The point defect Ga_{Li} (site 2 of 2) in Ba1 Li4 Na1 Si2 (space group Pmm2) (Ga doping level: 12.5%) was studied in PBE, where its density of states within about 0.4 eV of the Fermi level equals 0.213 states/eV per atom.

Within r2SCAN, the point defect Fe_{Sn} in Ge3 Si2 Sn1 (space group P3m1) (sublattice concentration 1/4) is found to have a density of states within about 0.4 eV of the Fermi level of 0.136 states/eV per atom, a spin polarisation near the Fermi level of -7.34 %, a net spin moment of the cell of 3.999 μB and a largest spin moment on one atom of 3.154 μB.

The point defect O_{N} (site 3 of 3) in ordered Hf0.6Zr0.4N (space group C2/m) (O doping level: 20%) was studied in PW91, where its density of states within about 0.4 eV of the Fermi level equals 0.331 states/eV per atom.

Within PBE, Na (space group Pm-3n) is found to have a density of states within about 0.4 eV of the Fermi level of 0.478 states/eV per atom.

A neutral C interstitial in Mo6AlPt (space group Pm-3) (32-atom cell) was studied in PBEsol, where its density of states within about 0.4 eV of the Fermi level equals 0.616 states/eV per atom.

Within PBEsol, FeCoNi (space group P3m1) is found to have a density of states within about 0.4 eV of the Fermi level of 1.234 states/eV per atom, a spin polarisation near the Fermi level of -45.82 % and a largest spin moment on one atom of 2.364 μB.

Ge substituting for As in PtAs (space group P63/mmc) (6.25% Ge) was studied in r2SCAN+rVV10, where its density of states within about 0.4 eV of the Fermi level equals 0.480 states/eV per atom.

Within LAK, P substituting for Se (site 2 of 4) in TaW2HfSe8 (space group P-6m2) (12.5% P) is found to have a density of states within about 0.4 eV of the Fermi level of 0.349 states/eV per atom.